Computed values

formula; symmetry; functional; result
Ga2Al4NAs5; P3m1; PBE; atomic volume 21.7 A^3/atom
MgZn₃SnO₆; R3m; PBEsol; calculated minimum direct band gap 0.246 eV